Computed values

Compound & Case & Functional & Remark & Result \\
\hline
gas-phase reaction Al(N(CH3)2)2(iPr-amd) → AlH(N(CH3)2)(iPr-amd) + CH3NCH2 & iPr-amd: N,N'-diisopropylacetamidinate & RPBE//PBE0-D3(BJ) & the same calculation in ωB97M-V missed its lab check on main-group barriers & Eyring activation enthalpy at 298 K (single step) 203.0 kJ mol⁻¹ \\
gas-phase reaction Ru(chd)(CO)2 + HOSiH2OSiH2OH → RuH(OSiH2OSiH2OH)(chd)(CO)2 & second reactant: a molecular model of a pair of neighbouring silanols; surface modeled: silica; chd: 1,3-cyclohexadiene & ωB97X-D3(BJ) & the new group bends back onto the metal, which a surface may not allow & internuclear distance R(H-O) of the ruptured bond in the reaction product 2.63 Å; H–O Mayer bond order in the product (broken bond) 0.00; d(Ru–H) of the new bond in the product 1.56 Å; Mayer bond order of the product's new ruthenium–hydrogen bond 0.90; d(Ru–O) of the new bond in the product 2.05 Å; Mayer bond order of the product's new ruthenium–oxygen bond 0.46 \\
W (110), bare & (cyclopentadienyl)tris(dimethylamido)hafnium adsorbed on a full inhibitor layer of ethanol (bound by EtOH → C2H5O* + ½ H2; 6.7 per nm²), less one molecule per cell,, 1.48 nm² cell & optB88-vdW//r²SCAN+rVV10 & not checked against measurements; its electronic state is in doubt; the reference layer relaxed to a lower form & energy of molecular adsorption, with negative values meaning bound -0.99 eV \\
Mo–O bond cleavage in MoO2(OH)-OMoO2OH (a cluster model of MoO3) by H2SO4 in aqueous solution & 3 further explicit waters, etchant at 1 mol/L, its parts already together, a path on which the metal first binds the new group & ωB97M-V/SMD//B3LYP-D4 & this method missed its lab check; the change with temperature is unreliable; rough, as its top isn't a saddle; the metal has fewer neighbors than in many solids, so may react far more easily than its film; the metal may hold too few waters; ωB97M-V's barriers on metals are below measured ones; forms with a further bridge, which can be much lower, were left out & Gibbs free energy barrier at 80 °C (largest rise from the reactants or any preceding minimum) 58.2 kJ mol⁻¹; log₁₀(k_TST/s⁻¹) per bond (80 °C, [preassociated etchant] = 1 M) 4.3; Gibbs free energy barrier at 160 °C (largest rise from the reactants or any preceding minimum) 77.8 kJ mol⁻¹; log₁₀(k_TST/s⁻¹) per bond (160 °C, [preassociated etchant] = 1 M) 3.6 \\